{"formula": "Ag (elemental silver)", "sg": "No. 225", "case": "H–vacancy complex (H_i–Vac_Ag)", "xc": "r2SCAN", "remark": "not checked against measurements", "defect formation energy relative to the lowest-energy H site [eV]": 0.68}